Calculated properties

| crystal | symmetry | case | method | remark | result |
|---|---|---|---|---|---|
| PbCuLa | P6$_3$/mmc | cell and coordinates from the r²SCAN meta-GGA | PBEsol + Boltzmann transport with a constant mean free path | not checked against measurements | transverse orbital magnetoresistance Δρ/ρ at Bλ = 100 T nm (averaged over three axes) 3.0 %; transverse orbital magnetoresistance Δρ/ρ at Bλ = 1000 T nm (averaged over three axes) 87 %; relative resistivity change from orbital motion in a longitudinal magnetic field, averaged over three axes at Bℓ = 100 T nm 0.66 %; relative resistivity change from orbital motion in a longitudinal magnetic field, averaged over three axes at Bℓ = 1000 T nm 12 % |
| amorphous gallium-zinc oxide (1:2 Ga:Zn) | - | Ga atom (with a share of the trapped electrons; neighbours O at 1.89, 1.89 and 1.98 Å; nearest metal Zn at 2.38 Å; 2.68 Å from the defect) at interstitial H (charge -1; as a hydroxyl; nearest metals Ga at 2.3 Å, Zn at 2.4 Å, Ga at 2.7 Å, Ga at 2.8 Å and Zn at 2.9 Å) | DFT-r2SCAN | a learned potential made the glass; metals trap two of the electrons, and in HSE06 such forms are almost never as stable as charge +1 | Δn$_s$ in the atomic sphere relative to the same atom without the defect 0.11 |
| bare Ru(0001) | - | Si atom (bonded to 4 O) of intact adsorbed Si(OEt)4, coverage 0.99 per nm² | r2SCAN+rVV10 | - | min. Si-O bond distance 1.63 Å; distance from Si to its farthest bonded O neighbor 1.64 Å; z − z(top heavy atom of the adsorbate-free surface) 2.9 Å |
| low-density a-InGaZnO$_4$ model with ρ = 5.53 g·cm⁻³ | - | O atom (bonded to 3 In and 1 Zn at 2.10 to 2.18 Å), melt-quench model no. 3, without defects | LAK on r2SCAN geometries | such values missed their lab check; a learned potential made the glass; the sign means little, as η is near 1 | NQCC C_Q for ¹⁷O -2.92 MHz |
| the reaction CH2C(O)CC(CH)O* → CH2C(O)CC(C)O* + H* on Mo(110) | - | - | RPBE//rev-vdW-DF2 | - | activation barrier relative to the adsorbed reactant 0.81 eV |
| H segregated at the Σ7 (321)[-111] symmetric tilt grain boundary in fcc Cu | - | one impurity atom per 0.96 nm² | DFT-PBEsol | the same calculation in r2SCAN missed its lab check | solute trapping energy at the most stable trap site relative to an interstitial site in bulk Cu, negative if trapped -0.15 eV |
| diamond cubic Si | - | substitutional Mo dopant, net magnetization 2 μB (q = 0), 1 μB (q = -1) | DFT-HSE06 | such values missed their lab check | FWHM at 0 K of the luminescence from hole capture by a centre of charge -1 0.11 eV |
| glassy In$_2$O$_3$ | - | In atom (bonded to 5 O at 2.00 to 2.50 Å), melt-quench model no. 1, without defects | DFT-r2SCAN | such values missed their lab check, which had only other elements; a learned potential made the glass | ¹¹⁵In quadrupolar coupling constant C_Q -390 MHz; quadrupole asymmetry parameter η 0.17 |
| a 4-atom Mo cluster on bare rutile TiO2(110) | - | unreacted with the surface | DFT-PBEsol | the same calculation in r2SCAN+rVV10 missed its lab check; depends on the slab's thickness | energy of the heaped or upright form less the flat-lying form 0.40 eV |
| gas-phase oxidative addition Ir(EtCp) + CH3OH → IrH(CH3O)(EtCp) | - | - | PW6B95-D3(BJ)//ωB97X-D3(BJ) | the same calculation in ωB97M-V missed its lab check on activation energies; strong spin-orbit coupling is left out | activation enthalpy ΔH‡ at 298 K for the triplet pathway from isolated reactants -35.1 kJ/mol |
| H/Si(001)-(2×1), H-covered everywhere but the reaction site | - | reaction SiH3CH3(g) → SiH3* + CH3* (dissociative adsorption) at neighbouring atoms of two dimers in one row (bare Ge and bare Ge), A = 2.36 nm² per surface cell | transition-state theory on HSE06-D3(BJ)//r2SCAN+rVV10 | r2SCAN+rVV10 missed its lab check on barriers | log10 of the reaction rate per free site in s⁻¹ from the gas at 1 Torr and 400 °C -3.2; log10 of the reaction rate per free site in s⁻¹ from the gas at 1 Torr and 600 °C -2.1; log10 of the reaction rate per free site in s⁻¹ from the gas at 1 Torr and 800 °C -1.3; log10 of the reaction rate per free site in s⁻¹ from the gas at 1 Torr and 1000 °C -0.8; lg(k/s⁻¹), adsorbed state → TS, at 400 °C 3.5; lg(k/s⁻¹), adsorbed state → TS, at 600 °C 5.4 |
| wurtzite AlN | P63mc | As on N's site, neutral, 1e20 defects/cm³ | r2SCAN + T-matrix and Boltzmann transport | this method missed its lab check | in-plane (⊥ c) lattice thermal conductivity at 300 K 135 W/(m K); lattice thermal conductivity along the c axis at 300 K 134 W/(m K) |
| monomeric trimethylaluminum on bare InP(110) | - | molecular adsorption, coverage 0.68 nm⁻² | r2SCAN+rVV10 | - | E$_{def}$(surface) 0.22 eV; energy cost of distorting the adsorbate from its free geometry to its adsorbed geometry 0.70 eV; interaction energy (E$_{int}$) of the distorted fragments, adsorbate and surface -2.37 eV; E$_{ads}$,nl (nonlocal dispersion part of the adsorption energy) -0.36 eV |
| one Bi atom on free-standing monolayer 1H-TaS2 with two S vacancies, one in each face and as close as they can be | - | where it lands, in a periodic sheet of 46 atoms | rev-vdW-DF2 | - | Φ (atom side) 5.72 eV |
| hydroxylated α-cristobalite SiO$_2$(101) (single silanols, 4.9 OH/nm²) | - | O atom (in Cl2H2MoO2; bonded to H and Mo; one of 2 alike) of the adsorbed product of the step O-MoCl3(OH)* + H2O → O-MoCl2(OH)2* + HCl (earlier: MoCl5 binds at O-H and loses Cl as HCl, then H2O replaces the grafted group's Cl with OH, releasing HCl), surface concentration Γ = 0.61 nm⁻² | HSE06 ΔSCF on r2SCAN+rVV10 geometries | not checked against measurements; the product may have lower forms | O 1s CLS relative to O coordinated to 2 H in an isolated H$_2$O molecule -2.17 eV |
| gas-phase reaction ZrCp2Me2 + NH3 → ZrCpMe2(NH2) + CpH | - | - | PBE0-D3(BJ) | not checked against measurements; the barrier from the reactants' complex may be much higher | one-step activation enthalpy at 298 K relative to the separated reactants 140.4 kJ/mol; entropy change from separated reactants to the transition state of one step (298 K, 1 bar) -139 J/(mol K) |
| hexagonal La$_2$O$_3$ | - | substitutional Gd impurity at the La site | DD-RSH-CAM | r2SCAN misplaces the host's 4f levels; the host's gap may be too wide; the carriers may be the host's own | (0/-) CTL above the VBM 5.68 eV; (0/-) CTL below the CBM 0.60 eV |
| In in place of one Ir atom 0.8 Å below the Si-terminated IrSi(011) surface | - | axes b < a < c, In relaxes off the site | r2SCAN+rVV10 on rescaled rev-vdW-DF2 geometries | the same calculation in rev-vdW-DF2 missed its lab check on pure metals | formation energy of substitutional In at the Ir site relative to InH$_3$(g) − 3/2 H$_2$(g) and Ir(s) -1.54 eV |
| zinc blende BAs | - | C interstitial, charge state +1, 1 unpaired electron | DFT-HSE06 | from a small supercell, whose images affect the defect strongly | C self-force constant along the softest principal axis 4.0 eV/Å²; C self-force constant in the principal direction of intermediate stiffness 27.3 eV/Å²; on-site spring constant k$_{max}$ of carbon in the direction of greatest stiffness 45.4 eV/Å² |
| gas-phase dissociation ZnMe(CH2SiMe3) → ZnMe + CH2SiMe3 | - | - | ωB97M-V//ωB97X-D3(BJ) | not checked against measurements | D_0 3.21 eV |
| Ru substituting for one Mo atom at a depth of 3.1 Å in Si-terminated tetragonal MoSi$_2$(112) | - | - | rev-vdW-DF2 | - | vertical offset of Ru above the highest atoms of the clean substrate -3.14 Å; Ru off-centering distance 0.07 Å; closest ruthenium–silicon contact distance 2.55 Å; q$_{Bader}$(Ru) -0.69 e; maximal displacement magnitude among host atoms 0.21 Å |
| Ge(100)-(2×1), with one OH and one H on each dimer, and every OH on the same side of the row | - | band of the bend of GeH bonded to three Ge (8 modes per cell), 1.3 nm² cell | DFT-PBEsol | not checked against measurements; rough, from few k-points | in-plane IR intensity per cell (x + y) 4300 km/mol |
| hydroxylated bixbyite Y2O3(111), with 3.1 bridging OH per nm² | - | reaction O-H* + SiMe3(NMe2) → O-SiMe3* + HNMe2 (first ligand exchange), 1.94 nm² cell | HSE06-D3(BJ)//r2SCAN+rVV10 | not checked against measurements | E$_{ads}$ before reaction (negative = bound) -1.01 eV; energy of the separated products relative to the separated reactants -1.29 eV; reaction energy ΔE, separated reactants → adsorbed products (before desorption) -2.33 eV; energy required to desorb the gaseous product 1.04 eV |
| hydroxyl-terminated α-Al$_2$O$_3$(0001) (15.3 μ-OH/nm²) | - | band of the bend of OH bonded to two Al (mixed with the bend of OH bonded to two Al and Hf; the higher in wavenumber of 2 such; 5 modes per cell) at the reacting site after the step O-H* + HfI4 → O-HfI3* + HI, in-plane cell area of 1.4 nm² | r2SCAN+rVV10 | not checked against measurements; the product may have lower forms | integrated IR absorption intensity per cell, polarised along the surface normal 38 km/mol |
| polar o-HfO$_2$ with 3.12% of the cations replaced by Ba and 1.56% of the O sites left vacant as compensation | - | (111)-oriented film at +3% epitaxial strain, biaxial, one Hf$_{31}$BaO$_{63}$ special quasirandom structure, uniform switching in which polar layers become spacers and vice versa | DFT-PBEsol | not checked against measurements | activation barrier for ferroelectric switching 47.2 meV per formula unit; ΔE(reversed − initial), same dopant site occupancy 11.6 meV per formula unit; half the switched polarization along c 41.2 μC/cm2 |
| α-AlF$_3$(01-12) at its fivefold-coordinated site | - | ligand transfer F* + Al(CH3)3 → CH3* + AlF(CH3)2, which hands CH3 to a top Al atom (originally bonded to 5 F), surface area of 1.92 nm² per cell | RPBE//r2SCAN+rVV10 | not checked against measurements | E$_{ads}$ before reaction (negative = bound) -0.65 eV; ΔE (separated reactants → separated products) 0.78 eV |
| amorphous gallium-zinc oxide (1:1 Ga:Zn) | - | Ga atom (neighbours O at 1.80, 1.84 and 1.86 Å; nearest metal Zn at 2.84 Å; 2.02 Å from the defect) with the most spin in its sphere at an O vacancy (charge +1; the missing O was bonded to 2 Ga and 2 Zn; nearest metals Zn at 1.9 Å, Ga at 2.0 Å, Ga at 2.5 Å, Zn at 2.6 Å and Zn at 3.1 Å) | DFT-r2SCAN | not checked against measurements; a learned potential made the glass; this method's Ga and In couplings were 30 to 70% too small in two measured radicals; the isotropic part lacks core polarization; this form is never the stable one in HSE06 | ⁶⁹Ga isotropic hyperfine coupling constant 804 MHz; ⁶⁹Ga principal HFCC (smallest in magnitude) 750 MHz; ⁶⁹Ga hyperfine coupling A$_{yy}$ (intermediate-magnitude principal value) 757 MHz; principal ⁶⁹Ga hyperfine coupling constant of largest magnitude 904 MHz |
| monoclinic Ga$_2$O$_3$ | - | substitutional Te impurity at the O site, O sublattice position coordinated by 3 Ga atoms, mean separation 1.91 Å, total spin magnetization 1 μB (charge state +5), 0 μB (charge state +4) | DFT-HSE06 | it has rearranged away from the named sites; one charge is never the lowest (negative U); the same atoms are lower as another defect; an unsure charge correction; such values missed their lab check | emission bandwidth at 0 K for electron capture by a center of charge +5 0.50 eV |
| the gas-phase dissociative electron attachment e⁻ + MoCp2F2 → MoCp2F + F⁻ | - | - | B2GP-PLYP-D3(BJ)//ωB97X-D3(BJ) | not checked against measurements | thermochemical onset at 0 K 0.67 eV |
| wurtzite GaN | P6$_3$mc | native N interstitial next to a substitutional B impurity at the Ga site, charge 0, spin 1/2, about Cs symmetry, nucleus: Ga with 4 N at 1.94 to 1.97 Å, 4.28 Å from the atom with the most spin, mean of 2 alike | DD-PBE0 on HSE06 geometries | the isotropic part lacks core polarization | A$_{iso}$(⁶⁹Ga) 14.9 MHz; axial hyperfine coupling constant b of ⁶⁹Ga (with A∥ = a + 2b) 1.59 MHz |
| clean monoclinic HfO$_2$(-111) surface | - | one impact of a neutral 35 eV Ar atom, projectile launched perpendicular to the surface, aimed to miss oxygen 1.2 Å deep by 0.80 Å and hafnium 1.2 Å deep by 1.59 Å, 0 K substrate, depths taken from the highest host atom, negative above it | r2SCAN molecular dynamics | one trajectory, not a mean | E$_{kin}$,proj(t = 1 fs) 35.03 eV; E$_{kin}$,proj(t = 6 fs) 35.05 eV; E$_{kin}$,proj(t = 11 fs) 34.89 eV; E$_{kin}$,proj(t = 16 fs) 33.59 eV; E$_{kin}$,proj(t = 21.3 fs) 27.01 eV; E$_{kin}$,proj(t = 29.2 fs) 8.80 eV |
| amorphous gallium-zinc oxide (1:5 Ga:Zn) | - | O atom (neighbours Zn at 1.87 Å (which has 4 O), Zn at 1.88 Å (3 O), Zn at 1.94 Å (4 O); 2.78 Å from the defect) at interstitial H (charge -1; as H on metal; nearest metals Zn at 1.6 Å, Zn at 1.8 Å, Zn at 1.9 Å, Zn at 3.3 Å and Zn at 3.4 Å) | LAK ΔSCF on r2SCAN geometries | not checked against measurements; a learned potential made the glass; usually not the lowest form at this charge; without the cell's charged background, about 0.2 eV higher per unit of positive charge | XPS chemical shift ΔE$_b$ of the O 1s level relative to its mean in the defect-free film -0.52 eV |